Calculated properties

With PET-OMat-S+D3(BJ) (machine-learned potential), we obtain for Mg₆ZnS₇ in R3̄m (-0.75% (0001) biaxial strain) a volume of 16.8 Å³ per atom.
Calculations on Fe₂CoNi in Pmmm with PET-OMat-S (machine-learned potential) yield a volume of 10.4 Å³ per atom.
Calculations on ordered Cd₀.₂Zn₀.₈Se in I4̄m2 with PET-OMat-S (machine-learned potential) yield a volume of 24.8 Å³ per atom.
With PET-MAD-S 1.6 (machine-learned potential), we obtain for In2AlN2Sb in I-4m2 a volume of 18.3 Å³ per atom.